Computed values

Q: What does r2SCAN+rVV10 give for Ag2SnTe2 [No. 6]?
A: The energy of formation is -0.07 eV/atom.

Task: estimate the r2SCAN+rVV10 result for Ge4Se9 [No. 29].
Answer: mean Bader charge (Ge) 1.01 e and mean Bader charge (Se) -0.45 e

Q: What does r²SCAN give for NbMoAl6 [No. 123]?
A: The bulk modulus is 142 GPa.

Q: What does r2SCAN+rVV10 give for YAgTeS [P21]?
A: The elastic constant (C44) is 39.8 GPa, the elastic constant (C55) is 30.4 GPa, the elastic constant (C66) is 31.1 GPa, the elastic constant (C15) is -2.2 GPa, the elastic constant (C25) is 2.3 GPa and the elastic constant (C35) is -6.4 GPa.

Q: What does r2SCAN+U give for Na2Co(PO4)F [P63/m]?
A: The largest spin moment within a sphere is 2.61 μB, the mean spin splitting in the top 1 eV of filled states is 0.009 eV, the mean spin splitting in the bottom 1 eV of empty states is 0.001 eV and the best other order less best altermagnet is 0.6 meV per magnetic atom.

Task: estimate the r²SCAN result for Ti3RhPd2 [No. 47].
Answer: bulk modulus 175 GPa

Task: estimate the r²SCAN result for Au6GaSn2 [No. 12].
Answer: permittivity at 633 nm (ε1) -15 and permittivity at 633 nm (ε2) 21

Task: estimate the r²SCAN result for Sc5CuZn4 [No. 123].
Answer: volume 18.2 Å³/atom

Task: estimate the r²SCAN result for double perovskite Sr2YBiO6.
Answer: hole mass (along b) 5.0 m_e, hole mass (at 5° from c) 6.0 m_e and hole mass (at 5° from the normal to the bc plane) 7.1 m_e

Q: What does r2SCAN+rVV10 give for TlIn2AcI6 [No. 146]?
A: The calculated least direct gap with spin-orbit coupling is 2.69 eV.

Task: estimate the HSE06 result for MnSbSe [No. 14].
Answer: calculated band gap 0.00 eV

Task: estimate the r2SCAN+rVV10 result for the 121Sb Mössbauer spectrum of NaAg2SbCl8 [P-1].
Answer: isomer shift against InSb (Sb) 2.65 mm/s, quadrupole coupling (Sb) -1.09 mm/s, field gradient Vzz (Sb) 2.49 ×10²¹ V/m² and field gradient's asymmetry (Sb) 0.93

Q: What does r²SCAN give for Cr6CN2 [No. 162]?
A: The resistivity times mean free path along worst axis is 25.8 ×10⁻¹⁶ Ω m².

Q: What does r²SCAN give for Y2ScRh4Ge3 [No. 115]?
A: The bulk modulus is 141 GPa.

Q: What does r2SCAN+rVV10 shifted to the HSE06 gap give for CsNdSnS4 [No. 11] (remark: 4f levels left out)?
A: The onset of direct absorption at 1 per μm is 3.49 eV, the calculated onset above band gap is 0.45 eV, the onset of direct absorption at 10 per μm is 4.06 eV, the direct absorption at 589 nm is 0.00 per μm and the efficiency of an ideal solar cell 0.5 μm thick by direct absorption is 1.5 %.

Task: estimate the r²SCAN result for YRu2CP [No. 63].
Answer: calculated band gap 0.00 eV

Task: estimate the r²SCAN result for NbW [No. 129].
Answer: electrons per atom (filled shells, Nb 4d) 4.3, band centre from the Fermi level (filled shells, Nb 4d) -1.98 eV, electrons per atom (filled shells, W 5d) 4.9 and band centre from the Fermi level (filled shells, W 5d) -2.27 eV

Task: estimate the r2SCAN+U result for KMoF6 [No. 71].
Answer: field gradient Vzz (K) -0.65 ×10²¹ V/m², field gradient's asymmetry (K) 0.33, quadrupole coupling size (K) 0.942 MHz, highest NQR line (K) 0.479 MHz, field gradient Vzz (Mo) 17.5 ×10²¹ V/m² and field gradient's asymmetry (Mo) 0.06

Q: What does r2SCAN shifted to the HSE06 gap give for TlSrVO4 [No. 19]?
A: The onset of direct absorption at 1 per μm is 4.48 eV, the calculated onset above band gap is 0.17 eV, the onset of direct absorption at 10 per μm is 4.67 eV, the direct absorption at 589 nm is 0.00 per μm and the efficiency of an ideal solar cell 0.5 μm thick by direct absorption is 0.0 %.

Task: estimate the r²SCAN result for Mn5Ga2Al [No. 139].
Answer: quadrupole coupling size (Al) 2.73 MHz and highest NQR line (Al) 0.818 MHz

Q: What does r²SCAN give for CrAu3 [No. 139]?
A: The states at the Fermi level per eV per atom of its element (Cr 3d) is 0.20 and the states at the Fermi level per eV per atom of its element (Au 5d) is 0.043.

Q: What does r²SCAN give for Zr2MoNi [No. 123]?
A: The shear modulus is 43.4 GPa, the Young's modulus is 118 GPa, the Poisson ratio is 0.37, the density is 8.01 g/cm³, the hydrostatic bulk modulus is 146 GPa and the universal anisotropy index is 0.58.

Task: estimate the r²SCAN result for WCo2Ni [No. 139].
Answer: volume 11.7 Å³/atom

Task: estimate the r²SCAN result for RbPb2PuO6 [No. 146].
Answer: calculated least direct gap 1.64 eV and calculated band gap with spin-orbit coupling 1.15 eV